Calculated properties

Q: What does PET-OMat-S (machine-learned potential) give for Al2PSb [R3m, No. 160] (under biaxial strain of +2% in the (0001) plane)?
A: The minimum optical phonon frequency ω_min at the Γ point (imaginary modes negative) is 71.51 cm⁻¹.

Q: What does Stillinger-Weber (force field) give for Zn7S4Se3 [R3m] (R3m order with 14% unlike pairs)?
A: The cell volume per atom is 21.1 Å3/atom.